LaHf2Cd3In6 (C2/m, #12), on the lattice of LaHf2Zn3In6 by r²SCAN -> mean density of states in a window of roughly ±0.4 eV centred on EF 0.317 states/eV per atom
NbAl2 (P6/mmm, #191) by DFT-LDA -> cell volume per atom 15.7 Å³/atom